TiFePt2 [I4/mmm]
functional: r2SCAN
G: 107 GPa
Young's modulus (Y): 277 GPa

Mg3N2 (magnesium nitride) [I4/mmm]
functional: r2SCAN
mean atomic volume: 16.6 A^3/atom

Nb2VC2 [R-3m]
functional: r2SCAN
compression modulus: 247 GPa

intermetallic Sc2Cu2In [P4/mbm]
functional: r²SCAN+rVV10
magnetic moment per atom: 0.00 μB/atom